First-principles data

DFT (PBEsol) gives V(Ga)^× (site 2 of 3) in InGa5P6 (Pmm2, orthorhombic) (vs. pure elements, 24 atoms/cell) (remark: doubtful) a formation energy of 4.2 eV.

OFR2 predicts that a neutral In-on-Au antisite in Au2In3Sn (P-4m2) (24-atom cell, from the pure elements) (remark: doubtful: it includes the strain energy of another functional's geometry) has a formation energy of 1.0 eV.